DFT results

Within r2SCAN+rVV10, the band of the symmetric C-H stretch of CH2 bonded to C and N (the higher in wavenumber of 2 such; one mode per cell) at the reacting site before the step (O)2Hf(NEtMe)2* + H2O → (O)2Hf(NEtMe)(OH)* + HNEtMe (earlier: Hf(NEtMe)4 binds at O-H and loses NEtMe as HNEtMe, then the grafted group loses NEtMe as HNEtMe to another O-H) on a-SiO2 surface at a coverage of 4.1 OH/nm² (cell area 1.5 nm²) (remark: such values missed their lab check in r2SCAN+rVV10; one small patch, and a learned potential made the glass) is found to have a ν̃_harm of 2974 cm⁻¹, an anharmonic vibrational frequency in the Morse approximation of 2844 cm⁻¹ and a harmonic wavenumber after deuteration (H → D) of 2163 cm⁻¹.